Calculations on a zirconium dopant on an yttrium site in LaYOs4 (F-43m) (1 in 4) with TM yield a DOS near E_F (about ±0.4 eV) of 1.059 states/eV per atom.
Calculations on a tellurium dopant on a selenium site in NbSn3S7Se (P3m1) (1 in 4) with vdW-DF-cx yield a DOS near E_F (about ±0.4 eV) of 0.202 states/eV per atom.
Calculations on a nitrogen dopant on a carbon site in LuB2C2 (P4/mbm) (25% N) with rev-vdW-DF2 yield a DOS near E_F (about ±0.4 eV) of 0.173 states/eV per atom.
Calculations on a lanthanum dopant on a strontium site in SrCa2Ga2 (I4/mmm) (1 in 5) with DFT-r2SCAN yield a DOS near E_F (about ±0.4 eV) of 0.811 states/eV per atom.
With DFT-PBEsol, we obtain for Hf3PAs (Cmcm) a DOS near E_F (about ±0.4 eV) of 0.540 states/eV per atom.
With DFT-HSE06, we obtain for an iodine dopant on a tellurium site (site 2 of 5) in La4SbTe7 (P-4m2) (1 in 14) a DOS near E_F (about ±0.4 eV) of 0.154 states/eV per atom.
With DFT-PBEsol, we obtain for a copper dopant on a silver site (site 1 of 3) in SrAg6As2 (P4/mmm) (1 in 24) a DOS near E_F (about ±0.4 eV) of 0.318 states/eV per atom.
Calculations on ordered SrCuSi0.75Ge1.25 (Cm) with DFT-r2SCAN yield a DOS near E_F (about ±0.4 eV) of 0.295 states/eV per atom.
Calculations on a silicon dopant on a sulfur site in Cu3AsS4 (P-43m) (1 in 16) with MS-PBEl (remark: doubtful: the average over energy may be far from the value at the Fermi level itself, and can even change the other way) yield a DOS near E_F (about ±0.4 eV) of 0.365 states/eV per atom.
With DFT-PBEsol, we obtain for a neutral copper vacancy in BaCu2In (R-3m) (32-atom cell) a DOS near E_F (about ±0.4 eV) of 0.568 states/eV per atom.
Calculations on a neutral nickel vacancy in Ni2PO5 (Fddd) (32-atom cell) with DFT-r2SCAN yield a DOS near E_F (about ±0.4 eV) of 0.284 states/eV per atom, a total spin magnetic moment of the cell of 0.027 μ_B and a largest single-site spin moment (m_max) of 1.660 μ_B.
Calculations on a neutral silicon vacancy in NpNi2Si2 (I4/mmm) (40-atom cell) with DFT-r2SCAN yield a DOS near E_F (about ±0.4 eV) of 0.879 states/eV per atom, a spin polarization near E_F of -1.35 %, a total spin magnetic moment of the cell of 1.978 μ_B and a largest single-site spin moment (m_max) of 3.568 μ_B.
With SOGGA, we obtain for a nitrogen dopant on a carbon site (site 7 of 8) in W2MoSi5C8 (R3m) (12.5% N) a DOS near E_F (about ±0.4 eV) of 0.394 states/eV per atom.
Calculations on a neutral magnesium vacancy (11-fold site) in Mg4Au2Sn (R-3m) (28-atom cell) with DFT-PBEsol yield a DOS near E_F (about ±0.4 eV) of 0.362 states/eV per atom.
With MS2, we obtain for β-CoGa a DOS near E_F (about ±0.4 eV) of 0.573 states/eV per atom.
Calculations on Ta2MoVS8 (Pmm2) with v2-sregTM yield a DOS near E_F (about ±0.4 eV) of 0.403 states/eV per atom, a spin polarization near E_F of -11.33 % and a largest single-site spin moment (m_max) of 1.174 μ_B.
Calculations on Pt2B (P6_3/mmc) with DFT-PBEsol yield a DOS near E_F (about ±0.4 eV) of 0.495 states/eV per atom.
With DFT (LDA), we obtain for As substituting for Mo in MoP (P3m1) (1 in 18) a DOS near E_F (about ±0.4 eV) of 0.426 states/eV per atom.
Calculations on Hf2Zr16Zn3N3 (P1) (close pair) with DFT-PBEsol yield a DOS near E_F (about ±0.4 eV) of 0.847 states/eV per atom and a pair binding energy (negative = bound) of -0.028 eV.
Calculations on Ta substituting for Zr in HfZr2TiSi8 (Amm2) (25% Ta) with HSE03 yield a DOS near E_F (about ±0.4 eV) of 0.281 states/eV per atom.
With optPBE-vdW, we obtain for a neutral nickel vacancy in Ti2NiAl (I4/mmm) (32-atom cell) a DOS near E_F (about ±0.4 eV) of 1.101 states/eV per atom.
With DFT-PBEsol, we obtain for a neutral ruthenium vacancy in Hf2RuRh (Fm-3m) (32-atom cell) a DOS near E_F (about ±0.4 eV) of 0.717 states/eV per atom.
With DFT-HSE06, we obtain for a neutral aluminum vacancy (2-fold site) in CoAl3 (P4_2/mnm) (32-atom cell) a DOS near E_F (about ±0.4 eV) of 0.243 states/eV per atom.
Calculations on a neutral silicon vacancy in BaGa2Si2 (Cmcm) (30-atom cell) with r²SCAN+rVV10 yield a DOS near E_F (about ±0.4 eV) of 0.249 states/eV per atom.